Simulation summary

* Si, molybdenum on a lattice site, charge -1, spin 1/2, about D2d symmetry, nucleus: Si with 4 Si at 2.36 Å, 6.67 Å from the atom with the most spin, mean of 8 alike: r2SCAN on HSE06 geometries (remark: the isotropic part lacks core polarization) isotropic ²⁹Si hyperfine coupling a 3.41 MHz, axial ²⁹Si hyperfine coupling b (A∥ = a + 2b) 0.05 MHz
* beta-N$_{4}$Si$_{3}$, magnesium substitutional on silicon, charge -1, spin 1/2, about Cs symmetry, nucleus: Si with 4 N at 1.73 Å, 4.17 Å from the atom with the most spin, mean of 2 alike: r2SCAN on HSE06 geometries (remark: the isotropic part lacks core polarization) isotropic ²⁹Si hyperfine coupling a 1.24 MHz, axial ²⁹Si hyperfine coupling b (A∥ = a + 2b) -0.20 MHz